Q: What does r²SCAN give for palladium selenide (Pd7Se4) (P21212)?
A: The vibrational contribution to the free energy at 50 K is 25 meV per atom, the vibrational contribution to the free energy at 100 K is 20 meV per atom, the vibrational contribution to the free energy at 200 K is -2 meV per atom, the vibrational contribution to the free energy at 298 K is -36 meV per atom, the vibrational contribution to the free energy at 600 K is -185 meV per atom and the vibrational contribution to the free energy at 1000 K is -441 meV per atom.

Q: What does r²SCAN give for tetragonal La-1111?
A: The mean on-site interatomic force constant (IFC) for La is 177 N/m, the mean on-site interatomic force constant (IFC) for Fe is 124 N/m, the mean on-site interatomic force constant (IFC) for As is 132 N/m and the mean on-site interatomic force constant (IFC) for O is 136 N/m.